When the ST12 Ge(001) surface (8.9 Å film, hydrogen-capped) is calculated with DFT-PBE, the z_max − z_min of the non-H nuclei in the slab is 7.460 Å and the shortest distance between non-H atoms is 2.443 Å.
When the (001) surface of diamond cubic Si (Fd-3m) (8.2 Å film, hydrogen-capped) is calculated with DFT-PBEsol, the z_max − z_min of the non-H nuclei in the slab is 6.733 Å and the shortest distance between non-H atoms is 2.339 Å.
We ran DFT-PBEsol on the zinc-blende Si0.5Ge0.5(110) surface (9.8 Å film, hydrogen-capped) and found that its z_max − z_min of the non-H nuclei in the slab is 7.798 Å and its shortest distance between non-H atoms is 2.389 Å.
We ran DFT-PBE on the 4H-SiC(10-10) surface (8.0 Å film, hydrogen-capped) and found that its z_max − z_min of the non-H nuclei in the slab is 7.115 Å and its shortest distance between non-H atoms is 1.883 Å.